Au₂Rb₂Te₄Zr (space group C222); r2SCAN+rVV10; energy of formation: -0.86 eV per atom
AgGaLa₂Te₅ (space group Cmc2₁); r2SCAN+rVV10; mean Bader basin volume (Ag): 21.1 Å³; mean Bader basin volume (La): 23.4 Å³; mean Bader basin volume (Ga): 17.0 Å³; mean Bader basin volume (Te): 37.6 Å³
ordered VFeCoGa₀.₅Al₀.₅ (space group P4̄m2); r²SCAN; states at the Fermi level: 0.35 per eV per atom
BiBr₆Y (space group C2); r2SCAN shifted to the HSE06 gap+SOC; refractive index at long wavelengths: 2.11; electronic permittivity: 4.46; refractive index at 589 nm: 2.24; birefringence at long wavelengths: 0.061; birefringence at 589 nm: 0.077; Abbe number: 9.8
Br₂ClCsLi₂ (space group Cmcm); r2SCAN+rVV10; distance to the next valence band: 0.00 eV
AlNSc₃ (space group Pm3̄m); r²SCAN; mean interband ε2 from 800 to 2500 nm: 5.0
Ce5Fe2B6 (space group R-3m); r²SCAN; plasma frequency: 1.38 eV; rms Fermi velocity: 1.07 ×10⁵ m/s; resistivity times mean free path: 31.7 ×10⁻¹⁶ Ω m²; lowest plasma frequency: 0.69 eV; highest plasma frequency: 1.62 eV; resistivity times mean free path along best axis: 23.6 ×10⁻¹⁶ Ω m²
Bi₂CrZr₄ (space group I4/mcm); r²SCAN; resistivity times mean free path along worst axis: 138 ×10⁻¹⁶ Ω m²; spin polarisation of current: 96 %
IrSi₂Y₃ (space group Pnma); HSE06; calculated band gap: 0.00 eV
Sc₂SiTe (space group R3̄m); r²SCAN; calculated band gap: 0.00 eV
Zr4N3 (space group I4/mmm); r²SCAN; permittivity at 633 nm (ε1): -5.2; permittivity at 633 nm (ε2): 14
Cl₃HTl₂ (space group P1̄); HSE06; calculated least direct gap: 4.29 eV; calculated band gap with spin-orbit coupling: 4.02 eV; calculated least direct gap with spin-orbit coupling: 4.06 eV
C₁₄H₁₄O₃ (space group P1̄); r2SCAN+rVV10; elastic constant (C24): 1.8 GPa; elastic constant (C25): -1.4 GPa; elastic constant (C26): 0.1 GPa; elastic constant (C34): -2.1 GPa; elastic constant (C35): -4.5 GPa; elastic constant (C36): -0.6 GPa
Heusler Ag₂InLi; r²SCAN; reflectance (450 nm): 32 %; reflectance (550 nm): 74 %; reflectance (633 nm): 91 %; reflectance (650 nm): 92 %
Cu₂GePd₈ (space group C2/m); r²SCAN; elastic constant (C46): -4.8 GPa
Al2AsSe4 (space group P4/nnc); r2SCAN+rVV10; elastic constant (C11): 59.3 GPa; elastic constant (C12): 2.3 GPa; elastic constant (C13): 14.9 GPa; elastic constant (C33): 106 GPa; elastic constant (C44): 20.7 GPa; elastic constant (C66): 17.0 GPa
Au₂BaSSe₃Sn (space group P1); r2SCAN+rVV10; electron density of states mass: 0.40 m_e; effective density of conduction states at 300 K: 6.4e+18 per cm³; distance to the next conduction band: 1.24 eV; hole mass: 0.53 m_e; hole density of states mass: 0.68 m_e; effective density of valence states at 300 K: 1.4e+19 per cm³
BaCrH₆Rb (space group F4̄3m); HSE06; calculated band gap: 4.74 eV
Ru₃ScY₂ (space group Cmmm); r²SCAN; states at the Fermi level per eV per atom of its element (Y 4d): 0.41; states at the Fermi level per eV per atom of its element (Sc 3d): 0.38; states at the Fermi level per eV per atom of its element (Ru 4d): 0.70
AsBaNa (space group P6̄2m); r2SCAN+rVV10; electron density of states mass: 0.32 m_e; effective density of conduction states at 300 K: 4.5e+18 per cm³; distance to the next conduction band: 0.27 eV; hole mass: 0.40 m_e; hole density of states mass: 0.51 m_e; effective density of valence states at 300 K: 9.1e+18 per cm³
Ag₃Ga₂Sn (space group Cmcm); r²SCAN; unscreened plasma energy of free electrons: 6.76 eV; least unscreened plasma energy over polarisations: 6.28 eV; lowest plasmon: 11.62 eV; plasmonic quality −ε1/ε2 at 633 nm: 1.1; sunlight absorbed by an opaque piece: 22 %; daylight through a 10 nm film: 20 %
Si₂TcV₅ (space group P4̄m2); r²SCAN; volume: 12.8 Å³ per atom
SeY₂Zn₂ (space group R3̄m); r²SCAN (remark: metallic, and in good metals electrons carry most of the heat); bulk over shear modulus: 2.09; longitudinal sound speed: 4.62 km/s; transverse sound speed: 2.50 km/s; mean sound speed: 2.79 km/s; Debye temperature: 296 K; minimum lattice thermal conductivity: 0.68 W/(m K)
CsPbPuCl6 (space group P1); r2SCAN+rVV10; distance to the next valence band of its spin: 0.17 eV; distance to the valence top of the other spin: 2.16 eV
Hf2TiPt9 (space group P4/mmm); r²SCAN; reflectance (450 nm): 58 %; reflectance (550 nm): 59 %; reflectance (633 nm): 60 %; reflectance (650 nm): 59 %
MgNi₂O₆W (space group R3); r2SCAN+U; electron mass (in the ab plane): 5.8 m_e; electron mass (along c): 9.6 m_e
Li3SrOsN3 (space group R-3); r2SCAN shifted to the HSE06 gap; refractive index at 589 nm (across c): 2.73; refractive index at 589 nm (along c): 2.75
AuLa₃Se₇Sn (space group P6₃); r2SCAN+rVV10 shifted to the HSE06 gap; refractive index at 589 nm (across c): 3.21; refractive index at 589 nm (along c): 3.12
Ca₂In₆Rh (space group P3̄m1); r²SCAN; wavelength (dip in reflectance): 470 nm; reflectance (dip in reflectance): 55 %
I₇In₃Th (space group Cm); r2SCAN+rVV10; mean Bader charge (In): 0.65 e; mean Bader charge (Th): 2.23 e; mean Bader charge (I): -0.60 e
ErZrSb (space group I4/mmm); r²SCAN; field gradient Vzz (Zr): -2.03 ×10²¹ V/m²; field gradient's asymmetry (Zr): 0.72; quadrupole coupling size (Zr): 8.62 MHz; highest NQR line (Zr): 2.39 MHz; field gradient Vzz (Sb): 1.99 ×10²¹ V/m²; field gradient's asymmetry (Sb): 0.00
Ba2AlMoO6 (space group I4/mmm); r2SCAN+U; energy above hull: 59 meV/atom; density: 6.54 g/cm³